{"formula": "ordered HfGe0.5Si0.5O4", "sg": "I-4", "xc": "PBE0@PBE", "computed band-gap energy [eV]": 7.32}
{"formula": "CuNi7", "sg": "Fm-3m", "case": "Al_Ni (next to 12 Ni), substitution level 1/28", "xc": "DFT (PBEsol)", "remark": "doubtful", "total spin moment ms of the cell [μ_B]": 12.34}
{"formula": "CdZnTe2", "sg": "P3m1", "case": "(11-20) surface, 8.8 Å film", "xc": "hybrid DFT (HSE06)", "computed smallest direct gap [eV]": 2.684}
{"formula": "rock-salt MgS(001) surface", "case": "10.4 Å thick layer", "xc": "DFT (PBEsol)", "electron affinity [eV]": 2.69}
{"formula": "PdPt", "case": "(101) slab, roughly 11 Å in thickness, a {111} face of the cubic parent, outermost palladium substituted with nickel", "xc": "DFT (PBE)", "magnetization M [Bohr magnetons per atom]": 0.43}
{"formula": "LiBeAs", "sg": "P4/nmm", "case": "(100) surface, 11.3 Å film", "xc": "DFT-LDA", "electron affinity [eV]": 3.24}
{"formula": "Mg3ZnIn2", "sg": "P-62m", "xc": "r2SCAN+SOC", "remark": "doubtful", "DOS within ~0.4 eV of EF [states/eV per atom]": 0.393}
{"formula": "IrO2", "sg": "P42/mnm", "case": "(001) surface, 7.9 Å film", "xc": "DFT (PBEsol)", "work function [eV]": 5.06}
{"formula": "MnP-type NiSi(100) surface", "case": "12.7 Å thick layer", "xc": "PW91", "total density of states (TDOS) at EF [states/eV per atom]": 0.424}
{"formula": "HfTiNO", "sg": "R3m", "case": "F_O, x_F = 14.3%", "xc": "DFT-LDA", "DOS within ~0.4 eV of EF [states/eV per atom]": 0.434}
{"formula": "SnSiC2", "sg": "P63mc", "case": "neutral Cu interstitial, 32-atom cell, from the pure elements", "xc": "PBEsol+D3", "remark": "doubtful: it includes the strain energy of another functional's geometry", "ΔEf [eV]": 3.95}
{"formula": "HfZrSeS3O2", "case": "nanosheet, at an in-plane biaxial strain of -2%", "xc": "DFT (PBE)", "remark": "doubtful", "valence band maximum below the vacuum level [eV]": 5.01}
{"formula": "face-centered cubic Pb(001) surface", "case": "12.3 Å thick layer", "xc": "DFT (PBEsol)", "remark": "doubtful: the k-mesh, or the interpolation on it, may be too coarse", "DOS within ~0.2 eV of EF [states/eV per atom]": 0.617}
{"formula": "Y2Ni2Ge", "sg": "Immm", "xc": "DFT (r2SCAN)", "average volume per atom [Å³ per atom]": 18.1}
{"formula": "NiFe(10-10) surface", "sg": "R-3m", "case": "5.1 Å thick layer", "xc": "DFT (PBE)", "surface energy γ [J m-2]": 2.21}
{"formula": "CoCu2", "sg": "I4/mmm", "xc": "PET-OMat-S (machine-learned potential)", "softest optical mode frequency at q = 0 (negative if unstable) [1/cm]": 146.3}